Calculated properties

formula; symmetry; system; theory; remark; result; lab value
cubic Cu; Fm-3m, cubic; intrinsic stacking fault (ISF) on (111), 2% biaxial tensile strain in the plane; r2SCAN; not checked against measurements; fault energy 56.2 mJ/m²; -
heavily doped Si (Fd-3m) with Sn substituting for 1.56% of the host atoms (7.7×10²⁰ cm⁻³); -; neutral dopants in a periodic supercell, undoped r2SCAN lattice parameters, without SOC; TASK on r2SCAN geometries; not checked against measurements; number of free carriers per dopant in the host's bands 0.00; -
1,3-cyclohexadiene on Ir(111); -; 1.61 nm² cell, chd: 1,3-cyclohexadiene; rev-vdW-DF2; -; "work function (2.5 per nm²) 3.86 eV; mean Bader charge per adsorbate (2.5 per nm²) -0.21 e"; -
gaseous GeCl(NH2)⁻; -; doublet, anion of: amidochlorogermanium; ωB97X-D3(BJ); -; "Hirshfeld charge on the Ge atom -0.24 e; Hirshfeld charge on the Cl atom -0.47 e; Hirshfeld charge on the amido ligand -0.30 e; Hirshfeld spin population on the Ge atom 0.87; Hirshfeld spin population on the Cl atom 0.06; Hirshfeld spin population on the amido ligand 0.07"; -
amorphous Al2O3 with 7.2 OH per nm²; -; "surface O atom (bonded to H and 2 Al; donating an H bond to O; 2.6 Å below the adsorbate-free surface's top heavy atom) beside intact adsorbed HfBr4, coverage 0.90 per nm²"; r2SCAN ΔSCF on r2SCAN+rVV10 geometries; "its lab check passed, but had no case like this; one small patch, and a learned potential made the glass; the surface is metastable, as it has a lower form; a bond of the surface opens"; "core-level O 1s binding energy (from the vacuum level of the adsorbate-free surface, calibrated to one measured line) 537.81 eV; core-level O 1s binding-energy shift (relative to the substrate's own line) 1.77 eV; initial-state part of the O 1s shift (relative to the substrate's own line) 1.23 eV; final-state (screening) part of the O 1s shift (relative to the substrate's own line) 0.54 eV"; -
gaseous NiBr; -; name: nickel monobromide; CCSD(T)//ωB97X-D3(BJ); "not checked against measurements; a ground state's spin is unsure; not a one-electron transition, so may not be a spectrum's first strong band"; anion vertical detachment energy 1.53 eV; -
SiO2 (amorphous, surface OH: 4.1 nm⁻²); -; "band of the symmetric N-C stretch of CH3 bonded to N (mixed with the rock of CH3 bonded to N; one mode per cell) at the reacting site after the step O-H* + SiMe3(NMe2) → O-SiMe2(NMe2)* + CH4, slab model with a cell area of 1.5 nm²"; rev-vdW-DF2; "one small patch, and a learned potential made the glass; the product may have lower forms"; mean length of the stretching bonds 1.479 Å; -
wurtzite GaN; P63mc; Fe on Ga's site, net spin 5 μB at charge 0 and 4 μB at charge -1; r2SCAN; "one charge would lose its carrier to a band; this level is far from its measurements; this method missed its lab check"; "transition level above valence band (0/-1) 2.48 eV; transition level below conduction band (0/-1) -0.11 eV"; GaN (wurtzite, P63mc): defect level below the conduction band = 0.7 eV (for Fe, deep acceptor)
tetragonal Sn2 Y1 Zn1; P4/nmm, tetragonal; cell and coordinates from the r²SCAN meta-GGA; r2SCAN + Boltzmann transport with a constant mean free path; this method missed its lab check; "ordinary weak-field Hall coefficient at 295 K (negative if electron-like) (field along a) 3.90 ×10⁻¹⁰ m³/C; ordinary weak-field Hall coefficient at 295 K (negative if electron-like) (field along c) 2.29 ×10⁻¹⁰ m³/C; ordinary weak-field Hall coefficient at 295 K (negative if electron-like) (averaged over directions) 3.36 ×10⁻¹⁰ m³/C"; -
zinc-blende InP; -; native phosphorus interstitial (P(i)), charge 0, spin 1/2, about Cs symmetry, nucleus: P with 4 In at 2.55 to 2.58 Å, 3.4 Å from the atom with the most spin, mean of 2 alike; r2SCAN on HSE06 geometries; the isotropic part lacks core polarization; "isotropic ³¹P hyperfine coupling a 86.1 MHz; axial ³¹P hyperfine coupling b (A∥ = a + 2b) 7.00 MHz"; -
vapor-phase conversion of Si(CH3)3(N(CH3)2) to SiH(CH3)2(N(CH3)2) through ligand exchange with AlH3 (coproduct AlH2(CH3)); -; -; PW6B95-D3(BJ)//ωB97X-D3(BJ); not checked against measurements; activation enthalpy at 298 K (from separated reactants, singlet path) 53.6 kJ/mol; -
reaction Ni(CH2CHCH2)Cp(g) + 2 SiH3Cl(g) → NiSi2(s) + 4 C2H2(g) + 3 H2(g) + 2 HCl(g); -; -; r2SCAN+rVV10//rev-vdW-DF2; this method missed its lab check, putting depositions too far uphill; "electronic reaction energy 8.88 eV; reaction free energy with each gas at 1 bar (200 °C) 4.32 eV; reaction free energy with each gas at 1 bar (300 °C) 3.50 eV; reaction free energy with each gas at 1 bar (400 °C) 2.66 eV"; -